DFT results

| Compound | System | Method | Remark | Diffusion barrier of the Cl_CuV_Cu pair along [-101] [eV] | Diffusion barrier of the Cl_CuV_Cu pair along [1-21] [eV] | Chlorine interstitial or interstitialcy migration barrier in the [-101] direction [eV] | Chlorine interstitial or interstitialcy migration barrier in the [1-21] direction [eV] |
|---|---|---|---|---|---|---|---|
| Cl diffusion along the coincidence interface of Cu(111) with N-terminated wurtzite AlN(000-1) | matched at 13:9 surface cells, rotated by 13.9°, AlN strained by -2.2% and -2.2% | DFT-PBEsol | the same calculation in r2SCAN missed its lab check; an idealized interface; the cell's two interfaces act on each other across the thin layer | 1.18 | 1.18 | 0.80 | 0.80 |
| Cl hopping along the coincidence-site interface of Cu(111) with Si-terminated cubic 3C-SiC(111) | surface cell ratio 13:9, misorientation 13.9°, ε1 = -1.4% and ε2 = -1.4% in SiC | RPBE | the same calculation in r2SCAN missed its lab check; an idealized interface | 2.25 | 2.25 | 1.10 | 1.10 |